4H-SiC, Er_Si defect, 1×10²⁰ defects per cm³ on Si k sites of the 4H polytype, +1 charge state, 2 unpaired electrons each, excluding scattering by free carriers
functional: PBEsol (partly with r2SCAN force constants) + T-matrix and Boltzmann transport
remark: the same calculation in r2SCAN missed its lab check on dopants that give free carriers; the defect's scattering is probably a little low; leaves out scattering by the defect's spin or reorientation; rough, as its electronic state depends on the k-points; sensitive to a small gap between the defect's levels
κ_lat perpendicular to c at 300 K: 120 W/m-K
κ_ph(300 K) along c: 109 W/m-K

ZnInGaO4 [R3m, rhombohedral], B_i defect, orientationally averaged, ordered configuration, 1×10²⁰ cm⁻³ defects in the +3 charge state, without scattering by free carriers
functional: r2SCAN + T-matrix and Boltzmann transport
remark: this method missed its lab check on dopants that give free carriers; the defect's scattering is probably a little low; the real, disordered material conducts heat much less well
lattice contribution to thermal conductivity at 300 K including boundary scattering with L_b = 20 nm: 4.19 W/m-K
lattice contribution to thermal conductivity at 300 K including boundary scattering with L_b = 100 nm: 6.17 W/m-K
lattice contribution to thermal conductivity at 300 K including boundary scattering with L_b = 1000 nm: 9.36 W/m-K

beta-Si3N4, Zn_Si defect, neutral charge state, spin moment 2 μ_B, orientationally averaged
functional: r2SCAN + T-matrix and Boltzmann transport
remark: this method missed its lab check; leaves out scattering by the defect's spin or reorientation; may not be converged in the phonon mesh; this method makes the pure crystal's conductivity far too high; the force constants are rough; sensitive to a small gap between the defect's levels
lattice thermal conductivity at 300 K for a defect concentration of 1 × 10¹⁷ cm⁻³: 204 W/m-K
phonon heat conductivity for 1 × 10¹⁸ defects per cubic centimetre at 300 K: 195 W/m-K
phonon contribution to the thermal conductivity at 300 K with 1 × 10¹⁹ defects per cm³: 148 W/m-K
phonon thermal conductivity at 300 K and a defect density of 1 × 10²⁰ cm⁻³: 67.2 W/m-K

cubic GaP, Al_i defect, defect charge +1, concentration 1e20 cm⁻³, carrier-phonon scattering not included
functional: PBEsol (partly with r2SCAN force constants) + T-matrix and Boltzmann transport
remark: the same calculation in r2SCAN missed its lab check on dopants that give free carriers; the defect's scattering is probably a little low; may not be converged in the phonon mesh
lattice thermal conductivity at 300 K with defect scattering from force-constant changes only (defect mass neglected): 32.8 W/m-K